Rb3CeF7 (rubidium cerium fluoride) in Cm by r2SCAN => energy offset between the first and second valence bands 0.00 eV
Li2CoCl4 in P2/m by r2SCAN+U => n-type DOS effective mass 17 m_e, N_c at room temperature 1.8e+21 cm^-3, energy difference from the first conduction band to the next with the same spin 0.64 eV, effective mass (holes) 1.9 m_e, density-of-states mass m_d* for holes 5.8 m_e, effective density of states for holes at room temperature 3.5e+20 cm^-3
Ba8SrSb6 (barium strontium antimonide) in R-3 by r2SCAN+rVV10 => in-plane (ab) hole effective mass 0.96 m_e, hole effective mass along [001] 0.17 m_e
La2Rh3PdGa4 intermetallic in P-4m2 by r2SCAN => lightness (L*) 79, a* -4, colour coordinate b* 0.00, C*_ab 4
AuSc4Se2S in P2/m by r2SCAN => nearest-neighbour bond length d(Sc–S) 2.66 Å, nearest-neighbour bond length d(Au–Sc) 2.70 Å, nearest-neighbour bond length d(Sc–Se) 2.74 Å
Y4Ni2InSi4 (yttrium nickel indium silicide) in C2/m by r2SCAN => Y 4d electron count per atom (filled states) 2.2, occupied Y 4d band centre relative to E_F -2.49 eV, Ni 3d electron count per atom (filled states) 8.9, occupied Ni 3d band centre relative to E_F -2.17 eV, In 5s electron count per atom (filled states) 1.1, occupied In 5s band centre relative to E_F -6.07 eV
LaCe2Cu2Al7 intermetallic in R-3m by r2SCAN => worst-axis resistivity scaling figure of merit ρ_0 × λ 32.1 ×10⁻¹⁶ Ω m²
Cs2KCu2F7 (cesium potassium copper fluoride) in I4/mmm by r2SCAN+U => largest spin magnetic moment in an atom-centered sphere 0.80 Bohr magnetons
CoMnFeO4 (cobalt manganese iron oxide) in P4_122 by r2SCAN+U => Co 3d electron count per atom (filled states) 7.2, mean energy of the filled cobalt 3d states measured from the valence band edge -3.62 eV, Mn 3d electron count per atom (filled states) 4.9, mean energy of the filled manganese 3d states measured from the valence band edge -4.36 eV, Fe 3d electron count per atom (filled states) 5.6, mean energy of the filled iron 3d states measured from the valence band edge -7.09 eV
PbBiIO6 in P312 by r2SCAN + SOC => spin splitting ΔE_VB 0.00 meV, CB spin splitting 380 meV
C8H14CoO12 in P-1 by r2SCAN+U+rVV10 => CBM effective mass 3.80 m_e
ZnGaCrO4 (zinc gallium chromium oxide) in Imma by r2SCAN+U => slope of E_g versus pressure 24.3 meV/GPa, computed bandgap volume deformation potential α_V -4.82 eV, computed slope of the minimum direct gap vs. ln(V/V_0) -5.30 eV, volume dependence of the magnetic moment, ∂ln m/∂ln V 0.19, bulk modulus B 198 GPa